Simulation summary

Formula; Symmetry; System; Theory; Result
Zr24Sc8Si; P4/mmm, #123; spin polarization neglected; r2SCAN; "density 5.54 g/cm^3; crystal binding energy relative to isolated atoms 5.21 eV/atom; density of states at the Fermi level 1.203 per eV per atom"
Ag2BaO2; I41/amd, #141; -; r2SCAN; "density 6.88 g/cm^3; formation energy with respect to competing phases 16 meV atom⁻¹; crystal binding energy relative to isolated atoms 3.96 eV/atom"
In2Hg2S; R-3m, #166; -; r2SCAN+rVV10; "density 9.16 g/cm^3; formation energy with respect to competing phases 29 meV atom⁻¹; crystal binding energy relative to isolated atoms 2.22 eV/atom; density of states at the Fermi level 0.34 per eV per atom"
Ti3Hf2Ge4; Pnma, #62; -; r2SCAN+rVV10; "density 8.78 g/cm^3; formation energy with respect to competing phases -63 meV atom⁻¹; crystal binding energy relative to isolated atoms 5.78 eV/atom; density of states at the Fermi level 0.50 per eV per atom"
Ca3InV4(PO4)8; Cm; -; r2SCAN+U; "density 3.52 g/cm^3; formation energy with respect to competing phases 13 meV atom⁻¹"
PtRbAs; Cmcm, #63; -; r2SCAN; "density 8.14 g/cm^3; formation energy with respect to competing phases 133 meV atom⁻¹; crystal binding energy relative to isolated atoms 3.59 eV/atom; density of states at the Fermi level 0.34 per eV per atom"
PdScSi; Pnma, #62; -; r2SCAN; "density 6.01 g/cm^3; crystal binding energy relative to isolated atoms 5.27 eV/atom; density of states at the Fermi level 0.489 per eV per atom"
PuCuAl; P-62m; -; r2SCAN; "density 9.71 g/cm^3; formation energy with respect to competing phases 47 meV atom⁻¹; crystal binding energy relative to isolated atoms 3.87 eV/atom; density of states at the Fermi level 0.73 per eV per atom"
Al8As7N; F-43m, #216; -; r2SCAN; "density 3.74 g/cm^3; formation energy with respect to competing phases 166 meV atom⁻¹; crystal binding energy relative to isolated atoms 3.94 eV/atom"
CrSc2B6; P6/mmm, #191; spin polarization neglected; r2SCAN; "density 4.22 g/cm^3; crystal binding energy relative to isolated atoms 6.09 eV/atom; density of states at the Fermi level 0.329 per eV per atom"
CdCu15La16Sb32; I-42m, #121; spin polarization neglected; r2SCAN+rVV10; "density 7.48 g/cm^3; crystal binding energy relative to isolated atoms 4.29 eV/atom; density of states at the Fermi level 0.289 per eV per atom"
YGa; Cmcm; -; r2SCAN; "density 5.51 g/cm^3; crystal binding energy relative to isolated atoms 4.24 eV/atom; density of states at the Fermi level 0.533 per eV per atom"
MgZrBi; P4/nmm; -; r2SCAN; "density 7.50 g/cm^3; formation energy with respect to competing phases 230 meV atom⁻¹; crystal binding energy relative to isolated atoms 3.43 eV/atom; density of states at the Fermi level 0.54 per eV per atom"
RuFeNd; Imma, #74; -; r2SCAN+rVV10; "density 9.32 g/cm^3; formation energy with respect to competing phases 43 meV atom⁻¹; density of states at the Fermi level 0.71 per eV per atom"
Hg3ZnSe4; I-42m; -; r2SCAN+rVV10; "density 7.51 g/cm^3; formation energy with respect to competing phases 24 meV atom⁻¹; crystal binding energy relative to isolated atoms 2.21 eV/atom"
Cu2RhZr; I4/mmm, #139; -; r2SCAN+rVV10; "density 9.34 g/cm^3; formation energy with respect to competing phases 3 meV atom⁻¹; crystal binding energy relative to isolated atoms 5.46 eV/atom; density of states at the Fermi level 0.33 per eV per atom"